Crystal	Case	Functional	Remark	Initial-state O 1s binding-energy shift (relative to its element's mean in the defect-free film) [eV]	Initial-state O 1s binding-energy shift (relative to the same atom without the defect) [eV]
amorphous In-Ga-Zn oxide (In:Ga:Zn = 2:3:1)	O atom (bonded to 1 In, 1 Ga and 1 Zn; 3.23 Å from the defect) at interstitial H (charge -1; as a hydroxyl; nearest metals Ga at 2.5 Å, In at 2.7 Å, In at 2.8 Å, In at 3.0 Å and Ga at 3.0 Å)	DFT-r2SCAN	not checked against measurements; a learned potential made the glass; it may ionize in a larger cell; metals trap two of the electrons, and in HSE06 such forms are almost never as stable as charge +1; without the cell's charged background, about 0.2 eV higher per unit of positive charge; with the core hole its sign may differ	-0.09	0.33
amorphous InZnO_x (In/Zn = 2/1)	O atom (bonded to 1 In and 3 Zn; 2.64 Å from the defect) at two interstitial H from a split H2 (charge 0; as one H on metal and a hydroxyl; the metals nearest to either H are Zn at 1.7 Å, In at 2.1 Å, In at 2.6 Å, In at 2.8 Å and In at 2.9 Å)	DFT-r2SCAN	not checked against measurements; a learned potential made the glass; with the core hole its sign may differ	-0.28	-0.31
amorphous InGaO_x (In/Ga = 1/5)	O atom (bonded to 1 In and 2 Ga; to 2 In and 1 Ga without the defect; 2.70 Å from the defect) at interstitial H (charge -1; as H on metal; nearest metals In at 1.8 Å, Ga at 2.5 Å, Ga at 2.7 Å, Ga at 2.9 Å and Ga at 3.0 Å)	DFT-r2SCAN	not checked against measurements; a learned potential made the glass; usually not the lowest form at this charge; without the cell's charged background, about 0.2 eV higher per unit of positive charge; with the core hole its sign may differ	-0.90	-0.72
amorphous InGaZnO_x (In/Ga/Zn molar ratio 5/1/6)	O atom (bonded to 1 In and 3 Zn; 3.01 Å from the defect) at interstitial H (charge -1; as H on metal; nearest metals Zn at 1.7 Å, In at 1.9 Å, Zn at 2.2 Å, Zn at 3.3 Å and Zn at 3.3 Å)	DFT-r2SCAN	not checked against measurements; a learned potential made the glass; usually not the lowest form at this charge; without the cell's charged background, about 0.2 eV higher per unit of positive charge; with the core hole its sign may differ	-0.01	-0.13
amorphous InGaO_x (In/Ga = 2/1)	O atom (bonded to 3 In; 3.33 Å from the defect) at an O vacancy holding two H (charge 0; as two H on metals; the missing O was bonded to 4 In; nearest metals In at 2.2 Å, In at 2.2 Å, In at 2.3 Å, In at 2.4 Å and Ga at 3.7 Å)	DFT-r2SCAN	not checked against measurements; a learned potential made the glass; with the core hole its sign may differ	0.14	0.22
amorphous In-Ga-Zn oxide (In:Ga:Zn = 4:2:3)	O atom (bonded to 2 In and 1 Zn; 2.87 Å from the defect) at an O vacancy holding one H (charge -1; as H on metal; the missing O was bonded to 2 In and 2 Zn; nearest metals In at 1.7 Å, In at 2.1 Å, Zn at 2.3 Å, Zn at 2.3 Å and In at 3.2 Å)	DFT-r2SCAN	not checked against measurements; a learned potential made the glass; metals trap two of the electrons, and in HSE06 such forms are almost never as stable as charge +1; without the cell's charged background, about 0.2 eV higher per unit of positive charge; with the core hole its sign may differ	-0.42	-0.10
amorphous InGaZnO_x (In/Ga/Zn molar ratio 4/1/1)	O atom (bonded to 3 In and 1 Zn; 2.71 Å from the defect) at an O vacancy with one H 2.9 Å away (charge -1; as H on metal; the missing O was bonded to 3 In and 1 Zn; the metals nearest to the vacant site are In at 1.9 Å, In at 2.1 Å, Zn at 2.2 Å, In at 2.2 Å and In at 3.6 Å)	DFT-r2SCAN	not checked against measurements; a learned potential made the glass; it may ionize in a larger cell; metals trap two of the electrons, and in HSE06 such forms are almost never as stable as charge +1; without the cell's charged background, about 0.2 eV higher per unit of positive charge; with the core hole its sign may differ	0.16	-0.02
amorphous InGaZnO_x (In/Ga/Zn molar ratio 1/4/1)	O atom (bonded to 1 In, 1 Ga and 1 Zn; 3.17 Å from the defect) at an O vacancy (charge +2; the missing O was bonded to 1 In, 2 Ga and 1 Zn; nearest metals In at 2.4 Å, Ga at 2.5 Å, Zn at 2.7 Å, Ga at 2.8 Å and Zn at 3.2 Å)	DFT-r2SCAN	not checked against measurements; a learned potential made the glass; includes a lasting rearrangement of the glass; without the cell's charged background, about 0.2 eV higher per unit of positive charge; with the core hole its sign may differ	-0.46	0.07
amorphous InZnO_x (In/Zn = 1/1)	O atom (bonded to 1 In and 3 Zn; 2.99 Å from the defect) at an O vacancy holding two H (charge +2; as one H on metal and a hydroxyl; the missing O was bonded to 2 In and 2 Zn; nearest metals Zn at 1.9 Å, In at 2.1 Å, Zn at 2.6 Å, In at 3.0 Å and In at 3.6 Å)	DFT-r2SCAN	not checked against measurements; a learned potential made the glass; without the cell's charged background, about 0.2 eV higher per unit of positive charge; with the core hole its sign may differ	0.47	-0.06
amorphous GaZnO_x (Ga/Zn = 2/1)	O atom (bonded to 2 Ga and 1 Zn; 2.98 Å from the defect) at an O vacancy holding one H (charge +1; as H on metal; the missing O was bonded to 3 Ga; nearest metals Ga at 1.6 Å, Ga at 2.2 Å, Ga at 2.7 Å, Zn at 3.2 Å and Ga at 3.5 Å)	DFT-r2SCAN	not checked against measurements; a learned potential made the glass; without the cell's charged background, about 0.2 eV higher per unit of positive charge; with the core hole its sign may differ	-0.07	0.07
amorphous InGaZnO_x (In/Ga/Zn molar ratio 1/3/2)	O atom (bonded to 1 In and 2 Ga; 2.81 Å from the defect) at an O vacancy holding one H (charge +1; as H on metal; the missing O was bonded to 3 Ga; nearest metals Ga at 1.8 Å, Ga at 1.8 Å, Ga at 3.3 Å, Ga at 3.4 Å and Ga at 3.4 Å)	DFT-r2SCAN	not checked against measurements; a learned potential made the glass; without the cell's charged background, about 0.2 eV higher per unit of positive charge; with the core hole its sign may differ	0.39	0.06
amorphous InGaZnO_x (In/Ga/Zn molar ratio 1/2/1)	O atom (bonded to 1 In and 2 Ga; 2.46 Å from the defect) at an O vacancy (charge 0; the missing O was bonded to 2 Ga and 1 Zn; nearest metals Zn at 1.6 Å, Ga at 1.7 Å, Ga at 2.3 Å, Ga at 2.8 Å and Zn at 3.7 Å)	DFT-r2SCAN	not checked against measurements; a learned potential made the glass; with the core hole its sign may differ	-0.03	0.30